DFT results

YRu3B2 (P6/mmm) | r2SCAN | Drude plasma frequency 4.5 eV | rms electron speed at E_F 0.42 ×10⁶ m/s | logarithmic moment ω_ln of the Eliashberg function 15 meV | coupling-weighted RMS phonon energy 24 meV | electron-phonon coupling constant λ times mean square phonon energy 400 meV² | phonon energy ħω where cumulative λ(ω) reaches λ/2 16 meV
Ni8Ge2B3 (Pmmn) | PBEsol | Drude plasma frequency 2.8 eV | rms electron speed at E_F 0.35 ×10⁶ m/s | density of states at the Fermi level for both spins 0.24 per eV per atom | electron-phonon coupling parameter λ_ep 0.16 | transport electron-phonon coupling constant 0.17 | λ_tr-weighted median phonon energy 20 meV
SrZn11 (I41/amd) | r2SCAN | Drude plasma frequency 4.2 eV | rms electron speed at E_F 0.81 ×10⁶ m/s | density of states at the Fermi level for both spins 0.16 per eV per atom | electron-phonon coupling parameter λ_ep 0.25 | transport electron-phonon coupling constant 0.25 | λ_tr-weighted median phonon energy 14 meV
Co2Si-type dinickel germanide | r2SCAN | Drude plasma frequency 4.2 eV | rms electron speed at E_F 0.37 ×10⁶ m/s | logarithmic moment ω_ln of the Eliashberg function 14 meV | coupling-weighted RMS phonon energy 18 meV | electron-phonon coupling constant λ times mean square phonon energy 100 meV² | phonon energy ħω where cumulative λ(ω) reaches λ/2 15 meV
1T-zirconium ditelluride | PBEsol with spin–orbit coupling | plasma frequency along the a axis 3.4 eV | c-axis plasma frequency 1.9 eV
Nb7As4 (C2/m) | PBEsol | Drude plasma frequency 2.5 eV | rms electron speed at E_F 0.26 ×10⁶ m/s | logarithmic moment ω_ln of the Eliashberg function 17 meV | coupling-weighted RMS phonon energy 20 meV | electron-phonon coupling constant λ times mean square phonon energy 230 meV² | phonon energy ħω where cumulative λ(ω) reaches λ/2 16 meV
Al8Si (I4/mmm) | r2SCAN | plasma frequency along the a axis 11 eV | c-axis plasma frequency 11 eV
SrAu4Cd2 (I4/mmm) | PBEsol with spin–orbit coupling | Drude plasma frequency 4.8 eV | rms electron speed at E_F 0.85 ×10⁶ m/s | density of states at the Fermi level for both spins 0.25 per eV per atom | electron-phonon coupling parameter λ_ep 0.25 | transport electron-phonon coupling constant 0.25 | λ_tr-weighted median phonon energy 7.4 meV